Calculated properties

## (201)-oriented Na3SbS3 surface (No. 198)
r2SCAN+rVV10 results
surface energy: 0.4 J/m2

## ScAsTe (No. 62)
r2SCAN+rVV10 results
mass per unit volume: 6.17 g/cm^3
energy relative to competing phases: 22 meV/atom
cohesive energy of the solid: 4.40 eV atom⁻¹

## Ag2Ga2TeS3 (C2)
r2SCAN+rVV10 results
computed energy gap: 1.4 eV

## Mn2CuO6 (No. 162)
DFT-r2SCAN results
G: 80 GPa
elastic modulus: 209 GPa

## Cu3Y7Te12 (No. 1)
r2SCAN's bands fitted to HSE06's (with spin-orbit coupling) results
input bandgap (HSE06+SOC): 0.71 eV

## ThCu2Ba2S5 (No. 12)
r2SCAN+rVV10 results
bulk elastic modulus: 57 GPa

## Hg2SeS (No. 122)
DFT-r2SCAN results
mass per unit volume: 7.64 g/cm^3
energy relative to competing phases: 13 meV/atom
Fermi-level density of states: 0.01 per eV per atom

## NO3Cl (No. 19)
r2SCAN+D4 results
highest Γ-point phonon frequency without LO–TO splitting: 1741 cm^-1
position of the strongest Raman peak: 464 cm^-1
area of the most intense Raman band as a percentage of the total spectral area: 24 %

## NiBe2 (I4/mmm)
DFT-r2SCAN results
net magnetization: 0.1 μB/atom

## γ-LiBO2
r2SCAN, from the elastic constants results
vL (polycrystal): 10.72 km/s
transverse elastic wave velocity vt of the polycrystalline material: 6.46 km/s
elastic Debye temperature: 1092 K

## TaNdO4 (No. 14)
DFT-HSE06 results
mass per unit volume: 8.15 g/cm^3
energy relative to competing phases: 15 meV/atom

## (11-20)-oriented Zn3Mg3Y2 surface (No. 160)
DFT-r2SCAN results
surface energy: 1.1 J/m2

## BiCd2O6As (No. 36), gap: own, wavelength: 589, thickness: 500
r2SCAN with independent particles and r2SCAN's gap results
polarization anisotropy of the absorption onset: 0.66 eV
absorption coefficient at 589 nm: 0.00 per μm
photovoltaic efficiency limit for an absorber thickness of 500 nm: 3.9 %
independent-particle electronic dielectric constant: 4.38
Abbe number (νd): 16.8

## NbAg3Te4 (No. 215), gap: own, wavelength: 365, period: 100, width: 30, height: 150
Meep, on r2SCAN+rVV10 results
extinction ratio of the wire-grid polarizer at 365 nm: 20.0 dB
TM transmittance of the wire grid at 365 nm: 69 %

## RaSi6N8 (No. 44)
DFT-r2SCAN results
G: 117 GPa
elastic modulus: 287 GPa

## PdGeTe4 (P2/m)
r2SCAN+rVV10 results
atomic volume: 26 Å³/atom